Compound, Space group, Case, Functional, Seebeck coefficient with 10¹⁹ holes per cm³ at 300 K from the bands alone [μV/K], Conductivity mass with 10¹⁹ holes per cm³ at 300 K [mₑ], Complexity factor with 10¹⁹ holes per cm³ at 300 K, Peak power factor with holes at 300 K for 10 fs [μW/(cm K²)], Peak power factor with holes at 300 K for 10 fs along the best axis [μW/(cm K²)], Ratio of the best axis's peak power factor with holes at 300 K to the worst axis's at that doping
Cu2MgGeTe4, I-42m, "temperature: 300, bands: hse06, doping: 19", "Boltzmann transport at a constant relaxation time (r2SCAN's bands fitted to HSE06's, with spin-orbit coupling)", 251, 0.47, 1.8, 5.1, 5.4, 1.1
AgTl₃Te₂, P2₁/c, "temperature: 300, bands: hse06, doping: 19", "Boltzmann transport at a constant relaxation time (r2SCAN's bands fitted to HSE06's, with spin-orbit coupling)", 337, 0.81, 2.2, 8.6, 10.5, 1.6
Sc₂YN₃, P3̄m1, "temperature: 300, bands: hse06, doping: 19", "Boltzmann transport at a constant relaxation time (r2SCAN's bands fitted to HSE06's, with spin-orbit coupling)", 274, 0.50, 2.1, 9.4, 9.7, 1.1
CeBa₃Se₇, Imm2, "temperature: 300, bands: hse06, doping: 19", "Boltzmann transport at a constant relaxation time (r2SCAN's bands fitted to HSE06's, with spin-orbit coupling)", 451, 2.28, 1.8, 9.9, 15.9, 5.3